| Compound | Space group | Functional | Electron effective mass [m_e] |
|---|---|---|---|
| Tl2CdBr3Cl | Immm | r2SCAN+rVV10 | 0.35 |